First-principles data

Calculations on In₃Ga₃Sb₂P₄ (Cm, #8) (+1.6% biaxial strain in the (001) plane) with DFT-PBEsol yield a lowest ω_opt(Γ) (< 0 if imaginary) of 32.34 cm⁻¹.

Calculations on L11 PtCu (R-3m) (+4.5% biaxial strain in the (11-20) plane, other dimensions held) with DFT (r2SCAN) yield a lowest ω_opt(Γ) (< 0 if imaginary) of 83.95 cm⁻¹.

Calculations on Cd₂HgZn₃O₆ (P3m1, #156) (on the lattice of Mg2HgZn3O6) with DFT (r2SCAN) yield a lowest ω_opt(Γ) (< 0 if imaginary) of -51.86 cm⁻¹.

With DFT (r2SCAN), we obtain for ordered MgZn₀.₅Cd₀.₅SnO₄ (Imm2, #44) a lowest ω_opt(Γ) (< 0 if imaginary) of 117.5 cm⁻¹.